Computed values

DFT-r2SCAN gives ScIrGa in Pnma, orthorhombic a theoretical E_g (with SOC) of 0.00 eV.

r²SCAN + spin-orbit coupling gives C26H22N4O6 in P-1 a spin-orbit-induced spin splitting in the valence band of 0.00 meV, an α (VB spin splitting) of 0.00 eV Å, a spin splitting Δ_CB of 0.00 meV and a spin-splitting coefficient α_CB of 0.00 eV Å.

DFT-r2SCAN predicts that HfRuPdGa in I-4m2, tetragonal has a Hf 5d contribution to N(E_F) in states per eV per Hf atom of 0.29, a Ru 4d contribution to N(E_F) in states per eV per Ru atom of 0.27, a Pd 4d contribution to N(E_F) in states per eV per Pd atom of 0.12, a Ga 4s contribution to N(E_F) in states per eV per Ga atom of 0.015 and a Ga 4p contribution to N(E_F) in states per eV per Ga atom of 0.19.

r²SCAN+U predicts that Sr₂Co₂O₅ in P1, triclinic has a net spin moment of 0.11 μ_B/atom.

DFT-HSE06 predicts that PbCo₂Cl₆ in C2/m, monoclinic has a largest sphere-integrated Co moment magnitude of 2.60 μ_B.

DFT-r2SCAN predicts that double perovskite LiLa₂TaO₆ has a K/G of 1.80, a v_l of 4.99 km/s, a shear-wave speed c_s of 2.82 km/s, a mean sound speed of 3.14 km/s, a T_Debye of 398 K and a κ_min of 1.1 W/m-K.

DFT-r2SCAN predicts that Sc₂AuAl in P4/mmm, tetragonal has a mean Sc Bader volume of 11.8 Å3, a mean Au Bader volume of 27.7 Å3 and a mean Al Bader volume of 26.7 Å3.

DFT-r2SCAN predicts that LiPaAsO in P4/nmm has an As 4p orbital occupancy per atom of 4.0, a barycentre of the filled part of the As 4p band referenced to the Fermi energy of -2.81 eV, an O 2p orbital occupancy per atom of 4.6 and a barycentre of the filled part of the O 2p band referenced to the Fermi energy of -6.43 eV.